Calculated properties

Task: estimate the RPBE on rescaled r²SCAN geometries result for a pair of substitutional tantalum atoms on the Cu sublattice of Cu (space group Fm$\bar{3}$m, #225) (108-site supercell, 3.57 Å apart, on lattice sites 3.57 Å apart, sharing 4 host neighbours) (remark: the same calculation in r2SCAN missed its lab check on indium's pairs in Cu and Ag; the interaction reaches far, so further shells and periodic images may matter).
Answer: binding energy (positive if they attract) 0.138 eV

Task: estimate the HSE06 ΔSCF on r²SCAN+rVV10 geometries result for a surface Hf atom (bonded to 6 O; 2.3 Å below the adsorbate-free surface's top heavy atom) beside intact adsorbed Hf(NMe2)4 on ($\bar{1}$11) face of monoclinic-phase HfO$_2$ hydroxylated to 2.3 terminal and 2.3 bridging OH nm⁻² with 2.3 coadsorbed H$_2$O nm⁻² (coverage 0.76 per nm²) (remark: its lab check passed, but had no case like this; its calibration, in a metal, may not carry over; at best metastable, as a reacted form is lower; a bond of the surface opens; less sure for a transition metal in a compound).
Answer: core-level Hf 4f7/2 binding energy (from the vacuum level of the adsorbate-free surface, calibrated to one measured line) 20.92 eV

Q: What does hybrid DFT (HSE06) give for the Si-Ti pair ($\mathrm{Si_{Hf}}$–$\mathrm{Ti_{Hf}}$) in zircon-type HfSiO$_4$ (charge +1, spin 1/2, about C1 symmetry, nucleus: O with 1 Si at 1.64 Å and 2 Hf at 2.14 to 2.24 Å, 2.54 Å from the atom with the most spin) (remark: the sign means little, as η is near 1)?
A: The quadrupole coupling eQVzz/h of ¹⁷O is -2.22 MHz and the field-gradient asymmetry η is 0.96.

Task: estimate the DFT (r2SCAN) result for migration of the S interstitial in ScAl (space group Pm$\bar{3}$m, #221) (at the highest saddle for diffusion in three dimensions, S next to 3 Al and 2 Sc, host Al displaced off the lattice sites).
Answer: shortest S-Al distance 2.18 Å, shortest S-Sc distance 2.44 Å, distance of S from the nearest ideal Al site (a vacated one) 1.10 Å and length of S's hop 2.38 Å

Q: What does RPBE at r²SCAN's lattice give for the Al-vacancy pair ($\mathrm{Al_{Zn}}$–$\mathrm{Vac_{Te}}$) in sphalerite ZnTe (charge +1, Cs symmetry) (remark: the structure may be metastable in r2SCAN)?
A: The bond length Al-Zn (at the defect, 64-site cell, one k-point) is 2.673 Å.

Q: What does DFT (r2SCAN) give for a Si dangling bond back-bonded to three O atoms near the interface of SiO$_2$ on Si$_{0.75}$Ge$_{0.25}$(001) strained to Si (3.6 Å into the amorphous SiO2 from interface 2, total charge 0, reaction: Si• + H2S → Si-SH + H) (remark: one path at one site in one model; not checked against measurements)?
A: The energy of the initial state relative to the neutral dangling bond alone and H2S in the gas is -0.14 eV, the energy of the transition state relative to the neutral dangling bond alone and H2S in the gas is 0.01 eV and the energy of the final state relative to the neutral dangling bond alone and H2S in the gas is -0.07 eV.

Q: What does PBEsol + Landauer transport give for Ta at the Σ9 (114)[1$\bar{1}$0] symmetric tilt grain boundary in fcc Ir (substituting for Ir, 3.19 solute atoms per nm²) (remark: the same calculation in r2SCAN missed its lab check on pure metals' clean boundaries; a lower structure may exist; may not be converged)?
A: The specific resistance added to the clean boundary's is 0.162 fΩ m², the specific resistance is 0.705 fΩ m², the mean electron reflection probability is 59.3 % and the Landauer conductance per area is 0.8409 ×10¹⁵ S/m².

Task: estimate the DFT (r2SCAN) result for an O atom (bonded to 2 In and 1 Ga; 2.58 Å from the defect) at an O vacancy holding two H (charge 0; as two H on metals; the missing O was bonded to 3 In and 1 Ga; nearest metals Ga at 2.1 Å, In at 2.2 Å, In at 2.2 Å, In at 2.3 Å and In at 3.6 Å) in amorphous oxide of In and Ga in the atomic ratio 3:1 (remark: such values missed their lab check; a learned potential made the glass).
Answer: quadrupole coupling C_Q of ¹⁷O 4.84 MHz and field-gradient asymmetry η 0.81

Q: What does ωB97X-D3(BJ) give for the reaction of PtF$_6$ with H$_2$O$_2$ to form Pt(OOH)F$_5$ and HF in the gas phase?
A: The Pt-F distance (reacting bond in the first reactant) is 1.82 Å, the Pt-F Mayer bond order (reacting bond in the first reactant) is 0.93, the Hirshfeld charge on the Pt in the first reactant is 1.05 e, the H-O distance (reacting bond in the second reactant) is 0.97 Å and the H-O Mayer bond order (reacting bond in the second reactant) is 0.98.

Q: What does RPBE//rev-vdW-DF2 give for Hf(CH3O)(MeCp)2(CH3) adsorbed on Hf/N-terminated HfN(100) (remark: the same calculation in rev-vdW-DF2 missed its lab check)?
A: The adsorption energy (negative if bound) is 0.30 eV and the formation energy (against Hf(s), CH4(g), H2O(g) and H2(g)) is 13.98 eV.

Task: estimate the DFT (r2SCAN) result for an O atom (neighbours Ga at 1.88 Å (which has 4 O), Ga at 1.96 Å (4 O), Zn at 2.15 Å (3 O), In at 2.16 Å (5 O); 2.33 Å from the defect) at an O vacancy (charge 0; the missing O was bonded to 2 In, 1 Ga and 1 Zn; nearest metals Zn at 1.7 Å, Ga at 2.0 Å, In at 2.4 Å, In at 2.6 Å and Ga at 3.2 Å) in a-In–Ga–Zn–O with cation ratio In:Ga:Zn = 4:1:1 (remark: such values missed their lab check; a learned potential made the glass).
Answer: quadrupole coupling C_Q of ¹⁷O 2.61 MHz and field-gradient asymmetry η 0.36

Q: What does HSEsol give for the La-Y pair ($\mathrm{La_{Zr}}$–$\mathrm{Y_{Zr}}$) in zircon (ZrSiO$_4$) (in its lowest form at each charge) (remark: not checked against measurements)?
A: The relaxation volume (charge 0) is 25.0 Å³.

Task: estimate the ωB97M-V//PBE0-D3(BJ) result for the gas-phase reaction CH2CCHNCH2 → CH2NCHCCH + H (remark: not checked against measurements).
Answer: reaction enthalpy at 298 K 353.9 kJ/mol

Q: What does r²SCAN+rVV10 give for the band of the Hf-O stretch of O bonded to C and Hf (mixed with the O-C stretch of CH3 bonded to O; one mode per cell) at the reacting site after the step O-H* + O-Hf(OMe)3* → (O)2Hf(OMe)2* + MeOH (earlier: Hf(OMe)4 monomer binds at O-H and loses OMe as MeOH) on amorphous SiO2 with 4.1 OH per nm² (1.5 nm² cell) (remark: such values missed their lab check in r2SCAN+rVV10; one small patch, and a learned potential made the glass; the product may have lower forms)?
A: The harmonic wavenumber is 536 cm-1 and the harmonic wavenumber with D in place of H is 509 cm-1.

Q: What does r²SCAN+rVV10 give for an isolated Ag atom adsorbed at the B-type ledge of Os(0001) (triangular microfacet geometry) (remark: this method missed its lab check on metal adatoms)?
A: The adsorption energy at the step's foot, from the free atom (negative if bound) is -3.449 eV.

Task: estimate the r²SCAN+rVV10 result for W(CO)$_6$ adsorbed on the hydroxylated bixbyite In$_2$O$_3$ (111) surface (3.4 bridging OH nm⁻²) (coverage 0.56 per nm², intact) (remark: a bond of the surface opens).
Answer: deformation energy of the surface 4.01 eV, deformation energy of the adsorbate 3.12 eV, interaction energy of the deformed adsorbate and surface -8.10 eV and nonlocal dispersion term of the adsorption energy -0.58 eV

Q: What does DFT (r2SCAN) give for substitutional B on the Pd site in amorphous Pd$_{80}$Si$_{20}$ (mean over sites) (remark: not checked against measurements; a learned potential made the glass)?
A: The substitution energy (against bulk B and bulk Pd) is 1.22 eV.

Task: estimate the DD-r²SCAN result for C on O's site next to Nb on Zr's site in monoclinic ZrO2 (space group P21/c) (in its lowest form at each charge) (remark: not checked against measurements).
Answer: lowest principal value of the elastic dipole (positive if it expands the crystal) (charge -1, Fermi level at the valence band top) -1.3 eV, middle principal value of the elastic dipole (positive if it expands the crystal) (charge -1, Fermi level at the valence band top) 1.6 eV and highest principal value of the elastic dipole (positive if it expands the crystal) (charge -1, Fermi level at the valence band top) 5.3 eV

Task: estimate the hybrid DFT (HSE06) result for a near-interface N dangling bond back-bonded to two Ga and one Al for Si$_3$N$_4$ on polar Al$_{0.25}$Ga$_{0.75}$N faces (0.9 Å into the Al0.25Ga0.75N from interface 2, the N face, (000-1), of Al0.25Ga0.75N against Si3N4, total charge 0, reaction: N-H + H′2 → N-H′ + HH′) (remark: one path at one site in one model; not checked against measurements).
Answer: forward barrier 2.09 eV, reverse barrier 2.09 eV and reaction energy (final less initial state) 0.00 eV

Q: What does DFT (r2SCAN) give for Be (space group P6$_3$/mmc, #194) (in shear on (0001) along [1-100], other stresses relaxed)?
A: The stiffness of the softest long-wavelength acoustic wave (at 12.2% shear strain) is 45.3 GPa.

Q: What does HSE06 ΔSCF on r²SCAN+rVV10 geometries give for a Cl atom (bonded to B, and to Ge of the surface) of intact adsorbed BCl3 on bare Ge(100), with buckled dimers (p(2×2)) (coverage 0.78 per nm²) (remark: not checked against measurements; partly dissociated, with a bond stretched by over 18%; at best metastable, as a reacted form is lower)?
A: The core-level Cl 2p3/2 binding-energy shift (relative to Cl bonded to B in gaseous BCl3) is -3.38 eV.

Task: estimate the HSE06 on r²SCAN geometries result for an O atom (bonded to 3 Ga; 2.81 Å from the defect) at an O vacancy (charge 0; the missing O was bonded to 3 Ga; nearest metals Ga at 1.4 Å, Ga at 1.6 Å, Ga at 2.6 Å, Ga at 3.3 Å and Ga at 3.3 Å) in amorphous oxide of Ga and Zn in the atomic ratio 5:1 (remark: such values missed their lab check; a learned potential made the glass; includes a lasting rearrangement of the glass).
Answer: quadrupole coupling C_Q of ¹⁷O 6.20 MHz

Q: What does PBEsol + harmonic transition-state theory on rescaled r²SCAN geometries and vibrations give for He migration by the interstitial mechanism in Ta (space group Im-3m) (under 1 bar of He, as if the solution stayed dilute and no compound formed) (remark: not checked against measurements; rough, as the barrier is comparable to kT)?
A: The log10 of the permeability in atoms/(m s) (100 °C) is -31.0, the log10 of the permeability in atoms/(m s) (400 °C) is -10.0 and the log10 of the permeability in atoms/(m s) (800 °C) is -0.2.

Q: What does HSE06 ΔSCF on r²SCAN geometries give for an O atom (of a hydroxyl; neighbours Ga at 1.88 Å (which has 4 O), Zn at 2.02 Å (4 O); H at 0.980 Å; 0.98 Å from the defect) at interstitial H (charge +1; as a hydroxyl; nearest metals Ga at 2.4 Å, Zn at 2.4 Å, Ga at 2.6 Å, Ga at 3.1 Å and Ga at 3.3 Å) in amorphous Ga-Zn oxide (Ga:Zn = 2:1) (remark: a learned potential made the glass; without the cell's charged background, about 0.2 eV higher per unit of positive charge)?
A: The core-level O 1s binding-energy shift (relative to its element's mean in the defect-free film) is 1.60 eV.